DFT results

CoIr3Sb4Se4 (space group R3) (on the lattice of CoIr3Sb4Te4) was studied in BLYP+U, where its calculated energy band gap equals 0.6 eV. Cd2Hg2ZnSe5 (space group R3m, no. 160) (+2.4% biaxial strain parallel to (10-10)) was studied in HSE06, where its calculated energy band gap equals 0.4 eV. Within GLLB-SC, LiIrSe2 (space group R-3m, no. 166) is found to have a calculated energy band gap of 1.5 eV. FeRh3Al2 (space group P4/mmm, no. 123) (uniaxial strain ∥ [100]: -3%) was studied in PBEsol+SOC, where its calculated energy band gap equals 0.0 eV.